Task: estimate the DFT-LDA result for cobalt aluminum silicide (Co4Al3Si) in P4/mmm (under 10 GPa) (remark: doubtful).
Answer: atomic volume 10 Å^3/atom